First-principles data

Zr₁₀MnSb₅ (C2), point defect V(Sb)× (next to 10 Zr), 32-atom supercell by EV93 → density of states within about 0.4 eV of the Fermi level 0.931 states/eV per atom, spin polarisation near the Fermi level 3.70 %, net spin moment of the cell 4.697 μB, largest spin moment on one atom 3.008 μB